Computed values

Crystal; Symmetry; System; Method; Remark; Result
ScNb3C2P2; P3m1; -; r2SCAN; -; volume 14.0 Å³ per atom
tetragonal ZnRh2Nb; No. 139; +5.4% shear, axes [001] and [110]; r2SCAN; -; "mean distance to the nearest neighbour 2.638 Å; shortest distance from Rh to its first shell of neighbours 2.637 Å; longest distance from Rh to its first shell of neighbours 2.892 Å"
trigonal ScCuSe2; No. 156; -; LDA; -; hole mass (harmonic mean over directions) 0.272 m_e
rhombohedral ZnSn3Se4; No. 166; -; r²SCAN+SOC; doubtful: it includes the strain energy of another functional's geometry; energy of formation -0.40 eV per atom